First-principles data

Q: What does rev-vdW-DF2//r2SCAN+rVV10 give for the removal of one surface atom as AlF3(g) on F adsorbed on clean Al(111), coverage 21.8 nm⁻² (lateral cell area of 0.83 nm²) (remark: not checked against measurements; a rebuilt layer, which a real surface needn't reach; an upper bound)?
A: The energy required for removal at the least strongly held site found, any ligands being taken from the surface is 3.01 eV.

Q: What does RPBE//r2SCAN+rVV10 give for the removal of one surface atom as SiBr(g) on Br-exchanged Si(100)-(2×1):H (one H per dimer atom) with 3.4 H per nm² converted to Br (lateral cell area of 1.18 nm²) (remark: not checked against measurements; an upper bound)?
A: The energy required for removal at the least strongly held site found, any ligands being taken from the surface is 5.29 eV.

Q: What does RPBE//r2SCAN+rVV10 give for the removal of one surface atom as H2O(g) on SiO2(101) (α-cristobalite, 4.9 F/nm² termination + 1.2 adsorbed HF/nm²) (lateral cell area of 1.63 nm²) (remark: not checked against measurements; a rebuilt layer, which a real surface needn't reach; an upper bound)?
A: The energy required for removal at the least strongly held site found, any ligands being taken from the surface is -0.31 eV.

Q: What does HSE06//r2SCAN+rVV10 give for the removal of one surface atom as GeF(g) on initially bare Si0.5Ge0.5(100), with buckled dimers (p(2×2)), after adsorbing 13.1 F per nm² (lateral cell area of 1.23 nm²) (remark: not checked against measurements; a rebuilt layer, which a real surface needn't reach; an upper bound; one random arrangement of the alloy)?
A: The energy required for removal at the least strongly held site found, any ligands being taken from the surface is 3.56 eV.

Task: estimate the RPBE//r2SCAN+rVV10 result for the removal of one surface atom as ZnCl2(g) on initially bare wurtzite ZnO(10-10), after adsorbing 6.0 HCl per nm² (1.34 nm² cell) (remark: not checked against measurements; an upper bound).
Answer: energy required for removal at the least strongly held site found, any ligands being taken from the surface 0.50 eV

Task: estimate the r2SCAN+rVV10 result for the removal of one surface atom as AlCl3(g) on rearranged form of amorphous Al2O3 with OH, after replacing 5.4 OH per nm² by Cl (1.11 nm² cell) (remark: not checked against measurements; a rebuilt layer, which a real surface needn't reach; an upper bound; one patch of a glass that a learned potential made).
Answer: energy required for removal at the least strongly held site found, any ligands being taken from the surface 5.17 eV

Task: estimate the r2SCAN+rVV10 result for the removal of one surface atom as Cu(g) on O adsorbed on clean Cu(110), coverage 5.6 nm⁻² (lateral cell area of 0.72 nm²) (remark: not checked against measurements; a rebuilt layer, which a real surface needn't reach; an upper bound).
Answer: energy required for removal at the least strongly held site found, any ligands being taken from the surface 4.36 eV

Task: estimate the r2SCAN+rVV10 result for the removal of one surface atom as NiCl2(g) on initially clean NiO(100) with 5.8 nm⁻² of O replaced, each by 2 Cl (lateral cell area of 1.38 nm²) (remark: not checked against measurements; a rebuilt layer, which a real surface needn't reach; an upper bound).
Answer: energy required for removal at the least strongly held site found, any ligands being taken from the surface 2.51 eV

Q: What does rev-vdW-DF2//r2SCAN+rVV10 give for the removal of one surface atom as GaBr3(g) on rearranged form of amorphous InGaZnO4 with OH, after replacing 3.4 OH per nm² by Br (1.16 nm² cell) (remark: not checked against measurements; a rebuilt layer, which a real surface needn't reach; an upper bound; one patch of a glass that a learned potential made)?
A: The energy required for removal at the least strongly held site found, any ligands being taken from the surface is 4.86 eV.

Q: What does rev-vdW-DF2//r2SCAN+rVV10 give for the removal of one surface atom as HfBr4(g) on initially bare monoclinic HfO2(-111), after replacing 5.3 O per nm² by 2 Br each (1.31 nm² cell) (remark: not checked against measurements; a rebuilt layer, which a real surface needn't reach; an upper bound)?
A: The energy required for removal at the least strongly held site found, any ligands being taken from the surface is 2.23 eV.

Task: estimate the RPBE//r2SCAN+rVV10 result for the removal of one surface atom as TaO(g) on initially bare cubic TaN(100), after replacing 1.3 N per nm² by O (lateral cell area of 0.77 nm²) (remark: not checked against measurements; a rebuilt layer, which a real surface needn't reach; an upper bound; r2SCAN+rVV10's magnetism here may be an artefact; the starting surface has a lower form).
Answer: energy required for removal at the least strongly held site found, any ligands being taken from the surface 6.05 eV

Q: What does RPBE//r2SCAN+rVV10 give for the removal of one surface atom as Ti(g) on initially bare TiN(111), ending in Ti, after replacing 1.1 N per nm² by 3 Cl each (lateral cell area of 0.93 nm²) (remark: not checked against measurements; an upper bound; its electronic state is in doubt)?
A: The energy required for removal at the least strongly held site found, any ligands being taken from the surface is 5.62 eV.

Q: What does HSE06//r2SCAN+rVV10 give for the removal of one surface atom as H2O(g) on initially clean anatase TiO2(101) after adsorption of 7.8 HBr/nm² (lateral cell area of 1.16 nm²) (remark: not checked against measurements; a rebuilt layer, which a real surface needn't reach; an upper bound)?
A: The energy required for removal at the least strongly held site found, any ligands being taken from the surface is 0.68 eV.

Task: estimate the r2SCAN+rVV10 result for the removal of one surface atom as MoBr5(g) on initially bare Mo(110), after adsorbing 7.2 Br per nm² (0.84 nm² cell) (remark: not checked against measurements; an upper bound).
Answer: energy required for removal at the least strongly held site found, any ligands being taken from the surface 11.98 eV

Task: estimate the RPBE//r2SCAN+rVV10 result for the removal of one surface atom as AlCl3(g) on AlN(10-10), with one OH on each top Al and one H on each top N, after replacing 6.5 OH per nm² by Cl (lateral cell area of 0.93 nm²) (remark: not checked against measurements; an upper bound; the starting surface has a lower form).
Answer: energy required for removal at the least strongly held site found, any ligands being taken from the surface 4.22 eV

Task: estimate the rev-vdW-DF2//r2SCAN+rVV10 result for the removal of one surface atom as Ru(g) on O adsorbed on clean Ru(10-10), coverage 13.1 nm⁻² (lateral cell area of 0.92 nm²) (remark: not checked against measurements; an upper bound; r2SCAN+rVV10's magnetism here may be an artefact).
Answer: energy required for removal at the least strongly held site found, any ligands being taken from the surface 8.15 eV

Q: What does rev-vdW-DF2//r2SCAN+rVV10 give for the removal of one surface atom as SO2(g) on monolayer MoS2, after replacing 0.7 S per nm² by 2 O each (1.40 nm² cell) (remark: not checked against measurements; an upper bound)?
A: The energy required for removal at the least strongly held site found, any ligands being taken from the surface is 4.82 eV.

Q: What does rev-vdW-DF2//r2SCAN+rVV10 give for the removal of one surface atom as GaF3(g) on previously adsorbate-free (110) face of GaAs loaded with 6.7 HF per square nanometer (lateral cell area of 1.35 nm²) (remark: not checked against measurements; an upper bound)?
A: The energy required for removal at the least strongly held site found, any ligands being taken from the surface is 2.42 eV.

Task: estimate the RPBE//r2SCAN+rVV10 result for the removal of one surface atom as NiI2(g) on NiAl(110) + 4.3 I/nm² (adsorbed on the bare surface) (lateral cell area of 0.92 nm²) (remark: not checked against measurements; an upper bound).
Answer: energy required for removal at the least strongly held site found, any ligands being taken from the surface 3.61 eV

Task: estimate the r2SCAN+rVV10 result for the removal of one surface atom as InF3(g) on otherwise bare In2O3(111) slab in the bixbyite structure carrying 6.8 adsorbed HF per nm² (lateral cell area of 1.78 nm²) (remark: not checked against measurements; a rebuilt layer, which a real surface needn't reach; an upper bound).
Answer: energy required for removal at the least strongly held site found, any ligands being taken from the surface 5.33 eV

Task: estimate the HSE06//r2SCAN+rVV10 result for the removal of one surface atom as SiF4(g) on β-Si3N4(0001) with 6.0 F and 6.0 NH per nm², after replacing 2.7 N per nm² by 3 F each (1.50 nm² cell) (remark: not checked against measurements; a rebuilt layer, which a real surface needn't reach; an upper bound; this coverage is unstable against its neighbours, or a lower structure was missed).
Answer: energy required for removal at the least strongly held site found, any ligands being taken from the surface 2.20 eV

Task: estimate the r2SCAN+rVV10 result for the removal of one surface atom as H2O(g) on hydroxylated monoclinic ZrO2 (-111) surface with 4.5 bridging OH/nm², after uptake of 6.0 HF/nm² (lateral cell area of 1.33 nm²) (remark: not checked against measurements; a rebuilt layer, which a real surface needn't reach; an upper bound).
Answer: energy required for removal at the least strongly held site found, any ligands being taken from the surface 1.07 eV

Task: estimate the rev-vdW-DF2//r2SCAN+rVV10 result for the removal of one surface atom as Ru(g) on RuAl(110) + 16.0 F/nm² (adsorbed on the bare surface) (lateral cell area of 1.00 nm²) (remark: not checked against measurements; a rebuilt layer, which a real surface needn't reach; an upper bound; r2SCAN+rVV10's magnetism here may be an artefact).
Answer: energy required for removal at the least strongly held site found, any ligands being taken from the surface 7.07 eV